gas-phase CH3CH2I activation by RhCl(CO)2 through oxidative addition to yield Rh(C2H5)ClI(CO)2 | PW6B95-D3(BJ)//ωB97X-D3(BJ) (remark: the same calculation in ωB97M-V missed its lab check on transition metals' reaction enthalpies) | H(products) − H(reactants) at 298 K: -71.7 kJ/mol
clean (110) surface of tungsten, bis(diethylamino)silane adsorbed, 1.13 nm² cell, gas at 10 Pa | transition-state theory on rev-vdW-DF2//r2SCAN+rVV10 (remark: this method missed its lab check on desorption; crowded by its periodic images) | log10(equilibrium coverage) of the molecularly adsorbed species at 250 °C, as a fraction of sites and with reactions neglected: 0.0
hydroxylated (0001) surface of α-Al2O3 with a bridging OH density of 15.3 nm⁻², reaction O-H* + O-AlMe(OiPr)* → (O)2Al(OiPr)* + CH4 (later ligand exchange; following O-H* + AlMe2(OiPr) → O-AlMe(OiPr)* + CH4; the grafted Al is bonded to one O and one OH of the surface), 1.37 nm² cell | HSE06-D3(BJ)//r2SCAN+rVV10 (remark: r2SCAN+rVV10 missed its lab check on barriers) | energy barrier: 1.05 eV | reverse barrier from the adsorbed products: 1.76 eV
SiOC(CF3)(CHC(CF3)(O)) adsorbate on Ir(111) | rev-vdW-DF2 (remark: some starts fell apart, so it may be short-lived) | net adsorbate charge (Bader partitioning of the electron density): 0.33 e | work function change upon adsorption at one adsorbate per 1.61 nm²: 0.14 eV | maximum harmonic vibrational wavenumber of the adsorbate: 3053 cm-1